CaNi2Al (space group Pmma, orthorhombic); r²SCAN, with independent particles; film extinction coefficient at 193 nm 1.45; real part of the film's complex refractive index at 193 nm 0.99
FeGe(510) slab (space group C2/m, monoclinic); DFT (r2SCAN); E_vac − EF 4.42 eV
LaBiO2I2 (space group P4mm); Boltzmann equation in r²SCAN+D4; mode-averaged phonon linewidth normalized by frequency at 300 K in r2SCAN with van der Waals corrections 9.8 %
Ba2Mn2Bi2O (space group P6_3/mmc, hexagonal); r²SCAN+rVV10; net magnetization 0.00 μ_B/atom
MgBe2Te3 (space group Cc); DFT (r2SCAN); atomic volume 26.0 Å³ per atom
CaLaMnNbO6 (space group P2_1, monoclinic); DFT (r2SCAN); formation energy from the elements -3.11 eV per atom
Ag2CdGeTe2Se2(11-1) slab (space group C2, monoclinic); DFT (r2SCAN); surface energy 0.25 J/m2
CaCoN (space group P4_2/mmc, tetragonal), double counting: following, bands: r2scan, kelvin: 600; r²SCAN+DMFT at 600 K, paramagnetic, with an assumed rate for phonons; DMFT resistivity in the paramagnetic state at 600 K 141 μΩ cm; Seebeck coefficient S of the paramagnetic phase at T = 600 K from DMFT 6 μV/K
Sc3AgGa2 (space group P-3m1, trigonal); DFT (r2SCAN); shear modulus G 35 GPa; modulus of elasticity 92 GPa
Tb3Co2Ge7 (space group Cmmm, orthorhombic); DFT (r2SCAN); mean imaginary relative permittivity ε″ due to interband transitions in the 800–2500 nm range 28.3; mean absorption cross section per unit volume of a small sphere in water at wavelengths from 700 to 1350 nm 5.28 μm² per μm³; mean absorption cross section per unit volume of a small sphere in water at wavelengths from 400 to 700 nm 12.1 μm² per μm³
WC-type ZrTe; DFT (r2SCAN); formation energy from the elements -1.04 eV per atom
CuAuS (space group Pbcm, orthorhombic); DFT (r2SCAN); bulk modulus B0 33 GPa
SrAu2SiSe4(010) slab (space group C222_1, orthorhombic); r²SCAN+rVV10; surface energy 0.45 J/m2
Mg2ZnO3 (space group Immm); DFT (r2SCAN); formation energy from the elements -2.50 eV per atom
Dy4CoCu3 (space group Pmm2, orthorhombic); Meep, on r²SCAN; extinction ratio of the wire grid at 248 nm 20.7 dB; WGP transmittance at 248 nm 44 %
Ba2YGaTe5 (space group Cmc2_1, orthorhombic); DFT (r2SCAN); bulk modulus B0 30 GPa